Calculated properties

Cl atom adsorbed on the clean Mo(110) surface, θ = 0.89 nm⁻² by vdW-DF2 → shortest bond from adsorbate Cl to surface Mo 2.57 angstrom
SiCl4 adsorbed on tetragonal MoSi2(110) with mixed Mo/Si termination by rev-vdW-DF2 → shortest Cl–Mo bond length between adsorbate and surface 2.54 angstrom, shortest adsorbate-surface Si-Si bond length 2.45 angstrom, max. Cl-Si bond length (adsorbate) 2.39 angstrom
CH3Cl/Mo5Si3(110) (Si-terminated) by rev-vdW-DF2 → shortest Cl–Mo bond length between adsorbate and surface 2.57 angstrom, max. C-H bond length (adsorbate) 1.10 angstrom, carbon–chlorine bond length in the adsorbate 1.85 angstrom